r2SCAN meta-GGA gives Nb3GaC (Cmcm) a r2SCAN resistivity of a square wire of width 8 nm at room temperature, including any spin-orbit correction of 50.9 μΩ cm, an electron Drude lifetime τ_D at room temperature from r2SCAN, with spin–orbit correction if any of 9.0 fs, a Ziman resistivity ρ_e-ph at T = 77 K (r²SCAN plus SOC correction, if any) of 6.24 μΩ cm, a r2SCAN plasma energy including any spin-orbit correction of 3.34 eV, a relative increase in electron-phonon resistivity with temperature at room temperature in r²SCAN (spin-orbit correction included, if any) of 0.390 % per K and a resistivity anisotropy ρ_max/ρ_min (r2SCAN, with any spin-orbit correction) of 2.26. r2SCAN meta-GGA gives Ba5YO6 (C2/m) a r2SCAN resistivity of a square wire of width 8 nm at room temperature, including any spin-orbit correction of 91.1 μΩ cm, an electron Drude lifetime τ_D at room temperature from r2SCAN, with spin–orbit correction if any of 13.0 fs, a Ziman resistivity ρ_e-ph at T = 77 K (r²SCAN plus SOC correction, if any) of 7.97 μΩ cm, a r2SCAN plasma energy including any spin-orbit correction of 2.55 eV, a phonon-limited temperature coefficient of resistivity α (300 K) of 0.382 % per K and a resistivity anisotropy ρ_max/ρ_min (r2SCAN, with any spin-orbit correction) of 2.14.